DFT results

With DFT-r2SCAN, we obtain for AsGeMgP [I2_12_12_1, No. 24] an average electron effective mass of 0.40 m_0.